r²SCAN-D4//ωB97X-D3(BJ) run on dissociative electron capture by gaseous SeOBr2 to give SeOBr + Br⁻ (remark: not checked against measurements) finished: minimum energy thermochemically required for the reaction at 0 K = -1.53 eV